When monoclinic Ti$_{3}$CSe$_{3}$ (P2$_{1}$/m, monoclinic) is calculated with DFT (r2SCAN), the elastic constant (C46) is -1.0 GPa.

We ran DFT (r2SCAN) on orthorhombic Sr$_{2}$Zn$_{5}$Ge (Cmcm, orthorhombic) and found that its mean Bader charge (Sr) is 1.35 e, its mean Bader charge (Zn) is -0.31 e and its mean Bader charge (Ge) is -1.16 e.